LaY$_3$Si$_4$ [No. 8], Cm order with 39% unlike pairs
functional: PET-OMAD-S (machine-learned potential)
energy difference ΔE with respect to the Amm2 arrangement having 39% dissimilar-atom pairs: -12.48 meV/atom